1. amorphous InGaZnO4, Zn atom (bonded to 5 O; 3.16 Å from the defect) at interstitial H (charge -1; as H on metal; nearest metals Ga at 1.6 Å, Zn at 1.8 Å, Zn at 2.9 Å, Zn at 3.2 Å and Zn at 3.3 Å): LAK on r2SCAN geometries (remark: such values missed their lab check; a learned potential made the glass; the structure isn't a minimum in HSE06; usually not the lowest form at this charge) ⁶⁷Zn NMR quadrupolar coupling parameter C_Q -18.8 MHz